Simulation summary

r²SCAN+rVV10 predicts that MoCl5 adsorbed on a full inhibitor layer of (dimethylamino)trimethylsilane (bound by SiMe3(NMe2) + H* → SiC3H9* + C2H7N; 3.1 per nm²), less one molecule per cell, on hydroxylated m-HfO$_{2}$($\bar{1}$11) (2.3 terminal OH/nm², 2.3 bridging OH/nm²) (1.31 nm² surface unit cell) (remark: not checked against measurements; the reference layer relaxed to a lower form) has a molecular ΔE$_{ads}$ (negative for binding) of -1.40 eV.

rev-vdW-DF2//r²SCAN+rVV10 predicts that H2 adsorbed on a full inhibitor layer of N,N-dimethylaniline (bound by PhNMe2 → C8H10N* + ½ H2; 2.2 per nm²) on clean (100)-oriented TiN surface (1.78 nm² surface unit cell) (remark: r2SCAN+rVV10 missed its lab check on layers' densities and losses) has a molecular ΔE$_{ads}$ (negative for binding) of -0.08 eV.

transition-state theory on rev-vdW-DF2//r²SCAN+rVV10 predicts that the reaction MoO2Cl2 → MoO2Cl2* (between the inhibitors) at a full inhibitor layer of ethanol (bound by EtOH → C2H5O* + ½ H2; 6.7 per nm²), less one molecule per cell, on bare W(110) surface (10 Pa gas pressure, 1.48 nm² cell) (remark: not checked against measurements; from a constrained structure, not a true saddle; other bonds change too; the adsorbed precursor is ionized, so this holds only at about one per cell; the inhibitors move aside, over an unknown barrier; the reference layer relaxed to a lower form; the top may be a constrained point on the way into the layer; with estimated vibrations) has a log10(net TOF / s⁻¹) at 250 °C, without competing reactions of -0.5, a log10(net TOF / s⁻¹) at 400 °C, without competing reactions of -0.5 and a log10(net TOF / s⁻¹) at 550 °C, without competing reactions of -0.5.

RPBE//r²SCAN+rVV10 gives the reaction Ru(tmm)(CO)3 → C7H5O3Ru* + H* (by C-H scission; Ru(tmm)(CO)3 = tricarbonyl(trimethylenemethane)ruthenium) on H/Ru(0001) (θ = 1 ML, fcc hollows) (1.01 nm² surface unit cell) (remark: not checked against measurements) a reaction energy before product desorption, relative to the separated reactants of 2.64 eV.

rev-vdW-DF2//r²SCAN+rVV10 gives the reaction O-H* + MoCl5 → O-MoCl4* + HCl at a full inhibitor layer of (dimethylamino)trimethylsilane (bound by SiMe3(NMe2) + H* → SiC3H9* + C2H7N; 2.5 per nm²), less one molecule per cell, on α-cristobalite SiO2(101) with 4.9 single silanols per nm² (1.63 nm² cell) (remark: not checked against measurements) a reaction energy before product desorption, relative to the separated reactants of -0.31 eV and a net reaction energy with reactants and products at infinite separation of -0.32 eV.